DFT-PBEsol run on 16-formula-unit rock-salt MgO supercell with 1 B_Mg and 1 N_O, clamped single-domain crystal at 0 K, lowest-energy atomic arrangement found, optimized at zero stress, space group Cm, referred to pseudocubic axes a ≤ b ≤ c (remark: the same calculation in r2SCAN+rVV10 missed its lab check; r2SCAN+rVV10 misses the rise in permittivity seen in real (Be,Mg)O films) finished: isotropic average of the static dielectric tensor = 10.5, static κ along the a axis = 10.2, b-axis static k value = 10.7, c-axis static κ = 10.7
optB88-vdW on rev-vdW-DF2 geometries run on bare Ta(110), ordered monolayer of the alcohol C10H5F17O (R-OH → RO* + ½ H2, R = 1H,1H,2H,2H-perfluorodecyl) (remark: this kind of calculation missed its lab check) finished: grafting density giving the lowest per-molecule energy (of 2.61, 3.26 and 3.72) = 3.26 molecules/nm²
transition-state theory on ωB97M-V//r2SCAN+rVV10 run on LiF(100), ligand transfer F* + SOCl2 → Cl* + SOFCl, which hands Cl to a top Li atom (originally bonded to 5 F), 1.18 nm² cell (remark: r2SCAN+rVV10 missed its lab check on barriers; a lower path may exist; this method's largest rise lies between other states) finished: log10 of the reaction rate per free site (s⁻¹) from the gas at 1 Torr and 150 °C = -10.0, log10 of the reaction rate per free site (s⁻¹) from the gas at 1 Torr and 250 °C = -8.0, log10 of the reaction rate per free site (s⁻¹) from the gas at 1 Torr and 350 °C = -6.6, base-10 logarithm of the forward rate constant in s⁻¹ at 150 °C, with the adsorbed state as the initial state = -2.6, base-10 logarithm of the forward rate constant in s⁻¹ at 250 °C, with the adsorbed state as the initial state = 0.2, base-10 logarithm of the forward rate constant in s⁻¹ at 350 °C, with the adsorbed state as the initial state = 2.1
r2SCAN+rVV10 run on Ru_4/β-Si3N4(10-10), NH2 density 4.5 nm⁻², NH density 4.5 nm⁻², not reacted with the substrate (remark: this method missed its lab check; may include a change of the surface itself; an atom lies within the surface; a lower flat form between the capping groups may have been missed; rests on an intact structure that is metastable against reacting with the surface) finished: ΔE(upright or heaped − flat-lying) = -0.39 eV
rev-vdW-DF2 with HSE06 band edges run on cubic ordered Mg0.125Zn0.875Se [F-43m], Er-on-Mg substitution, atomically ordered alloy, each species in equilibrium with its pure elemental phase (remark: the guest's 4f shell is frozen; not checked against measurements) finished: E_form (EF at midgap) = -0.41 eV, favored charge state for the Fermi level at the gap center = 1 e
rev-vdW-DF2 run on PtO(cod) adsorbed on Pt(111), cod: 1,5-cyclooctadiene finished: shortest Pt_ads–Pt_surf distance = 2.60 Å, d_min(O–Pt), adsorbate O to surface Pt = 2.08 Å, largest Pt-C bond length inside the adsorbate = 2.21 Å, longest intra-adsorbate C-C bond length = 1.54 Å, r(Pt–O) within the adsorbate = 2.03 Å
transition-state theory on RPBE with r2SCAN+rVV10's prefactor run on single Au adatom at a square-microfacet (A-type) step on the Zn(0001) surface (remark: the same calculation in r2SCAN+rVV10 missed its lab check on barriers; only a scale, as the barrier is under 3 kT) finished: interlayer mass-transport rate per path, hopping mechanism, downward, at 25 °C = 7.8e+11 s⁻¹, interlayer mass-transport rate per path, hopping mechanism, downward, at 100 °C = 8.5e+11 s⁻¹, interlayer mass-transport rate per path, hopping mechanism, downward, at 250 °C = 9.3e+11 s⁻¹, interlayer mass-transport rate per path, hopping mechanism, downward, at 400 °C = 9.7e+11 s⁻¹
DFT-r2SCAN run on indium gallium oxide (amorphous, 3 In per 1 Ga), In atom (bonded to 6 O; 2.93 Å from the defect) at interstitial H (charge -1; as a hydroxyl; nearest metals In at 2.3 Å, In at 2.4 Å, In at 2.7 Å, In at 2.9 Å and In at 2.9 Å) (remark: not checked against measurements; a learned potential made the glass; metals trap two of the electrons, and in HSE06 such forms are almost never as stable as charge +1; without the cell's charged background, about 0.2 eV higher per unit of positive charge; with the core hole its sign may differ) finished: initial-state In 1s binding energy relative to the average for indium in the defect-free film = -0.10 eV, initial-state chemical shift of the In 1s XPS binding energy from the same atom's defect-free value = -0.03 eV